First-principles data

4H-SiC (P63mc), Pt on Si's site, on the hexagonal site of Si, net spin 3 μB at charge -1 and 2 μB at charge -2 | DD-r2SCAN (remark: such values missed their lab check) | vertical emission energy if radiative (electron capture at charge -1) 0.40 eV | vertical photoionization energy (electron release from charge -2) 0.92 eV | vertical emission energy if radiative (hole capture at charge -2) 2.58 eV | vertical photoionization energy (hole release from charge -1) 3.11 eV
beta-Ga2O3 (C2/m), vacancy of O next to a vacancy of O, on the O site with 3 Ga neighbours at a mean 1.91 Å and the O site with 4 Ga neighbours at a mean 2.01 Å, net spin 1 μB at charge +3 and 0 μB at charge +2, in a metastable form at charge +2 | DD-r2SCAN (remark: one charge is never the lowest (negative U); the pair isn't bound at some charges; the host also self-traps holes; such values missed their lab check) | vertical emission energy if radiative (hole capture at charge +2) 1.08 eV | vertical photoionization energy (hole release from charge +3) 4.00 eV
monoclinic HfO2 (P21/c), Cr on Hf's site, net spin 3 μB at charge -1 and 4 μB at charge -2 | DD-r2SCAN (remark: such values missed their lab check) | vertical emission energy if radiative (electron capture at charge -1) 0.14 eV | vertical photoionization energy (electron release from charge -2) 3.72 eV
monoclinic ZrO₂, ruthenium-on-zirconium substitution, net magnetization 3 μB (q = +1), 2 μB (q = 0) | HSE (remark: the host also self-traps holes; such energies were too low in their lab check) | vertical emission energy if radiative (hole capture at charge 0) 1.09 eV | vertical photoionization energy (hole release from charge +1) 2.76 eV
beta-Si₃N₄, silicon on the nitrogen site paired with a nitrogen vacancy, on N bonded to 3 Si at 1.73 Å on average and N bonded to 3 Si at 1.74 Å on average, magnetization 0 μB per cell at charge +2 and 1 μB per cell at charge +1, not the lowest-energy form at charge +2 | r²SCAN (remark: such energies were too low in their lab check) | vertical emission energy if radiative (electron capture at charge +2) 3.09 eV | vertical photoionization energy (hole release from charge +2) 1.89 eV
CuAu-I ordered In₀.₅Ga₀.₅As (P4̄m2, no. 115), iridium-on-gallium substitution, net magnetization 1 μB (q = +1), 2 μB (q = 0) | HISS (remark: the spin is unsure; such values missed their lab check) | vertical emission energy if radiative (electron capture at charge +1) 0.37 eV | vertical photoionization energy (electron release from charge 0) 0.73 eV | vertical emission energy if radiative (hole capture at charge 0) 0.21 eV | vertical photoionization energy (hole release from charge +1) 0.57 eV
quartz (SiO₂) (P3₂21, no. 154), gallium-on-silicon substitution paired with interstitial hydrogen, net magnetization 1 μB (q = +1), 0 μB (q = 0) | HISS (remark: such values missed their lab check) | vertical emission energy if radiative (electron capture at charge +1) 6.45 eV | vertical photoionization energy (hole release from charge +1) 2.53 eV
Si-I, interstitial beryllium, net magnetization 0 μB (q = +2), 1 μB (q = +1) | DD-r2SCAN (remark: such values missed their lab check) | vertical emission energy if radiative (electron capture at charge +2) 0.78 eV | vertical photoionization energy (electron release from charge +1) 0.93 eV | vertical emission energy if radiative (hole capture at charge +1) 0.22 eV | vertical photoionization energy (hole release from charge +2) 0.37 eV
wurtzite ZnO (P6₃mc, no. 186), potassium-on-zinc substitution, net magnetization 1 μB (q = 0), 0 μB (q = -1) | HSE (remark: such energies were too low in their lab check) | vertical emission energy if radiative (electron capture at charge 0) 1.30 eV | vertical photoionization energy (hole release from charge 0) 1.25 eV
2H-AlN, silicon-on-nitrogen substitution, net magnetization 2 μB (q = +1), 1 μB (q = 0) | HISS (remark: such values missed their lab check) | vertical emission energy if radiative (electron capture at charge +1) 3.05 eV | vertical photoionization energy (electron release from charge 0) 4.72 eV | vertical emission energy if radiative (hole capture at charge 0) 1.90 eV | vertical photoionization energy (hole release from charge +1) 3.56 eV
zinc blende Si₀.₅Ge₀.₅, sulfur-on-silicon substitution, ordered alloy, total magnetic moment 0 μB for q = +2 and 1 μB for q = +1 | r²SCAN (remark: such energies were too low in their lab check) | vertical emission energy if radiative (electron capture at charge +2) 0.60 eV | vertical photoionization energy (electron release from charge +1) 0.66 eV | vertical emission energy if radiative (hole capture at charge +1) 0.11 eV | vertical photoionization energy (hole release from charge +2) 0.17 eV
wurtzite GaN (P63mc), vacancy of Ga next to a vacancy of N, net spin 1 μB at charge -1 and 0 μB at charge -2 | HSE (remark: such energies were too low in their lab check) | vertical emission energy if radiative (electron capture at charge -1) 0.75 eV | vertical photoionization energy (electron release from charge -2) 1.94 eV | vertical emission energy if radiative (hole capture at charge -2) 1.27 eV | vertical photoionization energy (hole release from charge -1) 2.46 eV
α-Al₂O₃ (R3̄c, no. 167), ruthenium-on-aluminum substitution, net magnetization 3 μB (q = +2), 2 μB (q = +1) | DD-r2SCAN (remark: such values missed their lab check) | vertical emission energy if radiative (electron capture at charge +2) 6.80 eV | vertical photoionization energy (electron release from charge +1) 8.96 eV | vertical emission energy if radiative (hole capture at charge +1) 1.19 eV | vertical photoionization energy (hole release from charge +2) 3.35 eV
Si2N2O (Cmc21), vacancy of Si, net spin 1 μB at charge -3 and 0 μB at charge -4 | r²SCAN (remark: an unsure charge correction; such energies were too low in their lab check) | vertical emission energy if radiative (electron capture at charge -3) 0.86 eV | vertical photoionization energy (electron release from charge -4) 2.50 eV | vertical emission energy if radiative (hole capture at charge -4) 3.13 eV | vertical photoionization energy (hole release from charge -3) 4.77 eV
rutile (TiO₂), silver-on-titanium substitution, μ_tot(q = -1) = 0 μB, μ_tot(q = -2) = 1 μB, q = -2 in a metastable atomic configuration | HSE (remark: the spin is unsure; a lower electronic state was found; depends on the cell's size; the host also self-traps holes; such energies were too low in their lab check) | vertical emission energy if radiative (hole capture at charge -2) 0.14 eV | vertical photoionization energy (hole release from charge -1) 2.29 eV
A-type La₂O₃, interstitial hydrogen, μ_tot(q = 0) = 1 μB, μ_tot(q = -1) = 0 μB, q = 0 in a metastable atomic configuration | DD-r2SCAN (remark: one charge is never the lowest (negative U); the host also self-traps holes; such values missed their lab check) | vertical emission energy if radiative (hole capture at charge -1) 1.00 eV | vertical photoionization energy (hole release from charge 0) 3.55 eV